First-principles data

CoAl [Pm-3m, No. 221], fully relaxed (112)[-1-11] shear deformation; r²SCAN (remark: this method missed its lab check); ideal shear strength (first maximum of the true stress): 14.1 GPa; normalized ideal shear strength τ<sub>max</sub>/G: 0.113